* tetragonal Zn<sub>2</sub>IrMg in I4/mmm, No. 139: derived from the RPA on formation and cohesion (on PBEsol's orbitals) RPA formation energy per Mg atom -1.21 eV
* Mg4CoNi3Si4 in Pm: derived from the RPA on formation and cohesion (on PBEsol's orbitals) RPA formation energy per Mg atom -1.17 eV